Simulation summary

polar orthorhombic (Pca21) Hf0.5Zr0.5O2 with N on 3.12% of the anion sites and F on 3.12% of the anion sites, stress-free, one quasi-random Hf16Zr16O60N2F2 cell, single domain, axis 1 the long one and 3 along the polarization as counted from fluorite | r²SCAN+rVV10 (remark: not checked against measurements) | elastic constant C44 90 GPa | elastic constant C55 91 GPa | elastic constant C66 129 GPa